First-principles data

When BH$_3$* on N(CH$_3$)$_2$-precovered Mo(321), 3.6 N(CH$_3$)$_2$ nm⁻² (periodic surface cell of 1.11 square nanometres) is calculated with rev-vdW-DF2, the smallest bond length between B of the adsorbate and Mo of the surface is 2.33 angstrom, the smallest bond length between H of the adsorbate and Mo of the surface is 1.89 angstrom and the longest intra-adsorbate B-H bond length is 1.43 angstrom.